| Crystal | Symmetry | System | Method | Remark | Result |
|---|---|---|---|---|---|
| monoclinic Ba₃Zn₂Sn₂ | C2/m, #12 | Cs atom occupying a Ba lattice site (CsBa) (8-fold site), 1 out of 12 | r2SCAN meta-GGA | - | substitution energy 1.43 eV |
| rhombohedral PdAuIn | R-3m, #166 | - | DFT (PBEsol) | - | volume 19.0 Å³ per atom |
| monoclinic YCuSe₂ | P2₁/c, #14 | - | HSE06 hybrid DFT | - | theoretical largest spacing between adjacent energy levels near the Fermi level 1.786 eV; theoretical occupied-unoccupied gap 1.786 eV |
| Ag4Cu | P4/nmm | (100) surface, 8.6 Å film | DFT (PBEsol) | - | E_vac − EF 4.40 eV |
| orthorhombic FeSO₄(100) surface | Pmn2₁, #31 | t_film = 11.9 Å | HSE06 hybrid DFT | not the ground state | magnetization M 0.67 μB per atom |
| Pb₃S₂I₂ | - | thin film exposing the (110) face, slab thickness of about 12 Å, indexed in the ordered cell, Pb atoms nearest the surface replaced with Sn | SCAN+rVV10 | - | ionization potential (IP) 5.81 eV |
| monoclinic Ga₂Al₃O₈ | C2/m, #12 | - | rMS-RPBEl | - | density of states within about 0.4 eV of the Fermi energy 0.386 states/eV per atom |
| hexagonal Sr₅Ga₅Bi | P-6m2, #187 | neutral Sr vacancy (VSr) (5-fold site), supercell size: 33 atoms | DFT (PBEsol) | - | density of states within about 0.4 eV of the Fermi energy 0.356 states/eV per atom |
| BaIr2B2 | I4/mmm | (101) surface, 3.7 Å film | r2SCAN meta-GGA | - | E_vac − EF 4.31 eV |
| tetragonal MgYSn₂ | I-42m, #121 | neutral Mg self-interstitial (Mgᵢ), supercell size: 32 atoms | HSE06 hybrid DFT | - | density of states within about 0.4 eV of the Fermi energy 0.241 states/eV per atom |
| L12 YPd₃ | Pm-3m, #221 | - | r2SCAN meta-GGA | - | density of states within about 0.4 eV of the Fermi energy 0.529 states/eV per atom |
| orthorhombic CdNiF₄(010) surface | Cmmm, #65 | t_film = 10.4 Å | N12-SX | - | ionization potential (IP) 8.29 eV |
| monoclinic NaCoNi₂O₆ | C2/m, #12 | - | DD-RSH-CAM | - | theoretical largest spacing between adjacent energy levels near the Fermi level 4.267 eV; theoretical occupied-unoccupied gap 4.267 eV |
| rhombohedral AuIn₂Sn₂Sb(11-20) surface | R-3m, #166 | t_film = 8.1 Å | r²SCAN+SOC | - | density of states within about 0.2 eV of the Fermi energy 0.512 states/eV per atom |
| Ta8Nb | I4/mmm | neutral Nb-on-Ta antisite (next to 8 Ta), 27-atom cell, Nb-rich | r²SCAN+rVV10 | doubtful: it includes the strain energy of another functional's geometry | formation enthalpy -0.02 eV |
| monoclinic Ba₂HfSe₄ | P2₁/m, #11 | neutral Hf vacancy (VHf), 28-atom supercell, elemental reference states | HSE06 hybrid DFT | doubtful: it includes the strain energy of another functional's geometry | formation enthalpy 5.77 eV |